DFT results

When palladium at the hafnium position in m-HfO₂ (charge -3, spin 1/2, about C1 symmetry, nucleus: O with 4 Hf at 2.08 to 2.32 Å, 4.56 Å from the atom with the most spin) is calculated with HSE06, the oxygen-17 hyperfine interaction tensor eigenvalue closest to zero is -2.73 MHz, the ¹⁷O A-tensor eigenvalue of intermediate magnitude is -2.75 MHz, the ¹⁷O A-tensor eigenvalue of largest magnitude is -5.21 MHz and the A_iso^core(¹⁷O) is 0.54 MHz.
We ran HSE06 on La on Al's site next to La on Al's site in alpha-Al2O3 (R-3c) (charge -1, spin 1/2, about C1 symmetry, nucleus: O with 4 Al at 1.87 to 2.04 Å, 3.04 Å from the atom with the most spin) and found that its oxygen-17 hyperfine interaction tensor eigenvalue closest to zero is -17.5 MHz, its ¹⁷O A-tensor eigenvalue of intermediate magnitude is -17.6 MHz, its ¹⁷O A-tensor eigenvalue of largest magnitude is -20.2 MHz and its A_iso^core(¹⁷O) is 0.26 MHz.